Calculated properties

## amorphous La2Si2O7 network, reaction Si-O + HCl → Si-Cl + H-O of one molecule with one Si-O bond, at one 1.69 Å bond picked as typical, with the attacked Si bonded to 4 O, and the leaving O to 2 Si and 1 La at angles of 90° and 135° to the bond, at the transition state
r2SCAN+rVV10 results
remark: a learned potential made the glass; other bonds change too; the highest of 3 saddles; leaves out any barrier to the bond's final parting
imag. freq. (rest of host fixed): 454 cm^-1
internuclear distance r between the attacked silicon and the leaving oxygen: 1.66 Å
distance from the molecule-derived Cl to the attacked Si site: 3.13 Å
d(Cl_molecule–H_transferred): 1.30 Å
O(leaving)–H(transferred) distance: 2.02 Å